At the DFT (PBEsol) level, Sr-doped polar orthorhombic Hf<sub>0.5</sub>Zr<sub>0.5</sub>O<sub>2</sub> (Pca2₁) with Sr on 3.12% of cation sites and charge-compensating vacancies on 1.56% of O sites ((111) film, equibiaxial strain +3%, one SQS realization, cell contents Zr<sub>16</sub>Hf<sub>15</sub>SrO<sub>63</sub>) (remark: not checked against measurements) shows a mean static relative permittivity at constant strain of 30.6, a film k value (static, out-of-plane, fixed strain) of 29.8, an average high-frequency dielectric constant ε<sub>∞</sub> of 5.24, a static dielectric constant along the long a axis at fixed strain of 24.2, a constant-strain static dielectric constant, b-axis component of 32.2 and a static dielectric constant along the polar c axis at fixed strain of 35.5.
According to DFT (PBEsol), rocksalt MgO ((001) film clamped to the lattice of TiN, space group Fm-3m, pseudocubic axes a ≤ b, single domain at 0 K and fixed strain) (remark: not checked against measurements; functionals give different space groups; r2SCAN+rVV10 misses the rise in permittivity seen in real (Be,Mg)O films) has an average static dielectric constant of 10.0, a static dielectric constant perpendicular to the film of 10.3, a static relative permittivity along the a axis of 9.92, a static relative permittivity along the b axis of 9.92 and a static dielectric constant along c of 10.3.